Rb3Ho2SbTe6 in C2/m, No. 12
functional: r2SCAN+rVV10
E_f: -1.29 eV atom⁻¹

NbNi4As2 in P4_2/mnm, No. 136
functional: r²SCAN
real part of the dielectric constant at a wavelength of 633 nm: 1.8
imaginary part of the relative permittivity at 633 nm: 20